We ran BEEF-vdW on rev-vdW-DF2 geometries on an ordered monolayer of the amine C8H19N (R-NH2 → RNH2*, R = octyl) on bare Al(111) (4.15 molecules per nm², 2 per cell) (remark: this kind of calculation missed its lab check; such changes were mostly too negative; a thicker slab binds a little more weakly; its size may be too small, as electrons may leak into the layer) and found that its WF shift vs. uncoated substrate is -2.40 eV.
We ran r²SCAN+rVV10 on rev-vdW-DF2 geometries on an ordered monolayer of the carboxylic acid C3H6O2 (R-COOH → RCOO* + H*, R = ethyl, H* on a surface anion) on bare SnO₂(110) in the rutile structure (areal density 4.66 nm⁻², 2-molecule supercell) (remark: this kind of calculation missed its lab check; sensitive to the slab's thickness; such changes were mostly too negative; not every molecule is bonded to the surface; protons moved, so the layer isn't quite the equation's product) and found that its surface-dipole contribution to the work function change on coating (vacuum-level step, no band bending) is -2.51 eV.
We ran BEEF-vdW on rev-vdW-DF2 geometries on an ordered monolayer of the carboxylic acid C12H24O3 (R-COOH → RCOO* + ½ H2, R = 11-hydroxyundecyl) on clean Ta(110) (areal density 3.72 nm⁻², 2-molecule supercell) (remark: this kind of calculation missed its lab check; such changes were mostly too negative; a carboxylate has bent over, and binds through its carbon too) and found that its WF shift vs. uncoated substrate is -0.98 eV.
We ran optB88-vdW on rev-vdW-DF2 geometries on an ordered monolayer of the phosphonic acid C11H23O3P (R-PO(OH)2 → RPO3H* + H*, R = undec-10-enyl, H* on a surface anion) on adsorbate-free GaN(10-10) (areal density 4.06 nm⁻², 2-molecule supercell) (remark: this kind of calculation missed its lab check; such changes were mostly too negative; protons moved, so the layer isn't quite the equation's product) and found that its surface-dipole contribution to the work function change on coating (vacuum-level step, no band bending) is 0.76 eV.
When an ordered monolayer of the amine C10H6F17N (R-NH2 → RNH2*, R = 1H,1H,2H,2H-perfluorodecyl) on bare CoSi2(111), ending in a Si-Co-Si trilayer (areal density 2.34 nm⁻², 2-molecule supercell) is calculated with optB88-vdW on rev-vdW-DF2 geometries (remark: this kind of calculation missed its lab check; such changes were mostly too negative; noisy by about 0.05 eV), the WF shift vs. uncoated substrate is -1.49 eV.
We ran r²SCAN+rVV10 on rev-vdW-DF2 geometries on an ordered monolayer of the carboxylic acid C7HF5O2 (R-COOH → RCOO* + ½ H2, R = pentafluorophenyl) on adsorbate-free TiN(100) (areal density 3.2 nm⁻², 2-molecule supercell) (remark: this kind of calculation missed its lab check; such changes were mostly too negative) and found that its WF shift vs. uncoated substrate is 1.38 eV.
We ran BEEF-vdW on rev-vdW-DF2 geometries on an ordered monolayer of the thiol C7H8S (R-SH → RS* + ½ H2, R = benzyl) on clean Cu(100) (areal density 5.26 nm⁻², 2-molecule supercell) (remark: this kind of calculation missed its lab check; without the metal adatoms that real thiolates bind; such changes were mostly too negative) and found that its WF shift vs. uncoated substrate is -1.04 eV.
We ran r²SCAN+rVV10 on rev-vdW-DF2 geometries on an ordered monolayer of the carboxylic acid C19H38O2 (R-COOH → RCOO* + H*, R = octadecyl, H* on a surface anion) on bare rutile GeO2(110) (2.8 molecules per nm², 1 per cell) (remark: this kind of calculation missed its lab check; sensitive to the slab's thickness; such changes were mostly too negative) and found that its surface-dipole contribution to the work function change on coating (vacuum-level step, no band bending) is -2.60 eV.